DFT results

Crystal & Space group & Case & Method & Remark & Result \\
\hline
cubic BAs & - & iron substitutional on boron (FeB), q = +1 & HSE06 & from a small supercell, whose images affect the defect strongly & isotropic on-site force constant of Fe 21.1 eV/Å² \\
bixbyite In2O3 & Ia-3 & Fe on In's site, S6-symmetric In site, charge +2, 3 unpaired electrons & r²SCAN & - & Fe self-force constant along the softest principal axis 17.4 eV/Å²; on-site IFC of Fe (intermediate axis) 22.4 eV/Å²; largest eigenvalue of the on-site force-constant matrix of Fe 22.4 eV/Å² \\
3C-SiC & F-43m & Fe on C's site, neutral, Fe relaxed off the site, like an interstitial beside a vacancy & HSE06 & from a small supercell, whose images affect the defect strongly & Fe self-force constant along the softest principal axis 13.6 eV/Å²; on-site IFC of Fe (intermediate axis) 28.4 eV/Å²; largest eigenvalue of the on-site force-constant matrix of Fe 28.4 eV/Å² \\
rutile SnO2 & P42/mnm & interstitial Fe, charge +3, 5 unpaired electrons & PBEsol & rough, as an atom is too loosely held to be harmonic & Fe self-force constant along the softest principal axis 4.9 eV/Å²; on-site IFC of Fe (intermediate axis) 11.5 eV/Å²; largest eigenvalue of the on-site force-constant matrix of Fe 30.2 eV/Å² \\
AlN & - & iron substitutional on aluminum (FeAl), -1 charge state with 4 unpaired e⁻ & r²SCAN & - & Fe self-force constant along the softest principal axis 7.3 eV/Å²; on-site IFC of Fe (intermediate axis) 7.8 eV/Å²; largest eigenvalue of the on-site force-constant matrix of Fe 15.2 eV/Å² \\
GaAs & - & iron in an interstitial position (Fe(i)), charge-neutral, N↑ − N↓ = 2 & r²SCAN & - & isotropic on-site force constant of Fe 3.1 eV/Å² \\
ZnInGaO4 & R3m & iron substitutional on gallium (FeGa), ordered structure, neutral charge state, 5 unpaired electrons & PBEsol & - & Fe self-force constant along the softest principal axis 13.7 eV/Å²; on-site IFC of Fe (intermediate axis) 18.0 eV/Å²; largest eigenvalue of the on-site force-constant matrix of Fe 18.0 eV/Å² \\
BN & F-43m & Fe on B's site, charge +1 & HSE06 & from a small supercell, whose images affect the defect strongly & isotropic on-site force constant of Fe 43.5 eV/Å² \\
monoclinic Ga2O3 & - & iron in an interstitial position (Fe(i)), +1 charge state with 3 unpaired e⁻ & r²SCAN & rough, as an atom is too loosely held to be harmonic & Fe self-force constant along the softest principal axis 4.3 eV/Å²; on-site IFC of Fe (intermediate axis) 9.2 eV/Å²; largest eigenvalue of the on-site force-constant matrix of Fe 31.1 eV/Å² \\
corundum (Al2O3) & - & iron substitutional on aluminum (FeAl), charge-neutral, N↑ − N↓ = 5 & r²SCAN & - & Fe self-force constant along the softest principal axis 17.7 eV/Å²; on-site IFC of Fe (intermediate axis) 22.8 eV/Å²; largest eigenvalue of the on-site force-constant matrix of Fe 22.8 eV/Å² \\
InP & - & iron substitutional on indium (FeIn), -1 charge state with 4 unpaired e⁻ & r²SCAN & - & Fe self-force constant along the softest principal axis 7.5 eV/Å²; on-site IFC of Fe (intermediate axis) 7.7 eV/Å²; largest eigenvalue of the on-site force-constant matrix of Fe 7.7 eV/Å² \\
C & Fd-3m & iron in an interstitial position (Fe(i)), defect charge -1, spin magnetic moment 1 μB & r²SCAN & rough, as its spin state depends on the k-points & Fe self-force constant along the softest principal axis 37.2 eV/Å²; on-site IFC of Fe (intermediate axis) 55.2 eV/Å²; largest eigenvalue of the on-site force-constant matrix of Fe 78.0 eV/Å² \\